Calculated properties

Crystal, System, Method, Remark, Result
Ge/Sn co-doped tetragonal ZrO2 (P42/nmc) with 3.12% Ge and 3.12% Sn on the cation sites, "fully relaxed, single Zr30GeSnO64 SQS", r2SCAN+rVV10, this method missed its lab check, "average low-frequency dielectric constant at constant strain 44.1; smallest principal component of the clamped static dielectric tensor 18.7; intermediate principal low-frequency dielectric constant at constant strain, ionic plus electronic 55.5; largest principal static relative permittivity ε^S 58.0"
P21/c monoclinic phase of HfO2 with Ba dopants on 3.12% of cation sites and W co-dopants on 3.12%, "fully relaxed, single Hf30BaWO64 SQS", r2SCAN+rVV10, -, "average low-frequency dielectric constant at constant strain 18.7; smallest principal component of the clamped static dielectric tensor 15.2; intermediate principal low-frequency dielectric constant at constant strain, ionic plus electronic 19.6; largest principal static relative permittivity ε^S 21.2"
"tetragonal (P42/nmc) phase of Hf0.5Zr0.5O2 doped with Tb on 6.25% of cation sites, with 1.56% of the O sites vacant for charge compensation", "fully relaxed, single Hf15Zr15Tb2O63 SQS", r²SCAN, the same calculation in r2SCAN+rVV10 missed its lab check; functionals disagree widely, "average low-frequency dielectric constant at constant strain 62.1; smallest principal component of the clamped static dielectric tensor 20.8; intermediate principal low-frequency dielectric constant at constant strain, ionic plus electronic 70.5; largest principal static relative permittivity ε^S 95.0"
perovskite CaTiO3 with 2 In substituting for Ti and 1 O vacancy per 8 formula units, "most stable configuration found, fully relaxed, P1 symmetry, pseudocubic a ≤ b ≤ c, clamped single-domain values at 0 K", r2SCAN+rVV10 with PBEsol's Born charges and ε∞, "this method missed its lab check; the cell is polar, so this may be a frozen ferroelectric's response; r2SCAN+rVV10 overestimates undoped CaTiO3's permittivity", average total (electronic + ionic) dielectric constant 67.7; static κ along the a axis 78.3; total (electronic + ionic) dielectric constant along b 72.1; static permittivity parallel to the c axis 52.6